Simulation summary

At the DFT (r2SCAN) level, SnGeSi2O8 (space group Cmm2) shows a mean electron mass of 0.33 electron masses.
According to DFT (PBEsol), CdMgTe2 (space group P3m1) (+1.6% biaxial strain in the (0001) plane, other dimensions held) has a mean electron mass of 0.10 electron masses.